Calculated properties

compound; case; functional; remark; result
wurtzite GaN; indium substitutional on gallium adjacent to a missing gallium atom, total spin moment of 2 μB in the -1 charge state and 1 μB in the -2 charge state, with a metastable structure in the -2 charge state; HSE06 + one-dimensional multiphonon theory; "the carrier changes its orbital on the way; from an extrapolated curve; other routes probably dominate; such values missed their lab check badly, and real capture can be far faster"; "direct multiphonon electron capture cross-section at 300 K, charge state -1 1.4e-21 cm²; direct multiphonon electron capture cross-section at 150 K, charge state -1 2e-22 cm²; direct multiphonon electron capture cross-section at 450 K, charge state -1 5.3e-21 cm²; direct multiphonon electron capture coefficient at 300 K for the defect in charge state -1 3.6e-14 cm³/s; thermal activation energy of σn near 300 K, electron capture at q = -1 0.08 eV; hole capture cross section by direct multiphonon emission at 300 K for the defect in charge state -2 1.6e-21 cm²"
sapphire (Al2O3); platinum substitutional on aluminum, total spin moment of 1 μB in the +2 charge state and 0 μB in the +1 charge state; DD-r2SCAN + one-dimensional multiphonon theory with HSE06 coupling; such values missed their lab check badly, and real capture can be far faster; hole capture cross section by direct multiphonon emission at 300 K for the defect in charge state +1 1.5e-17 cm²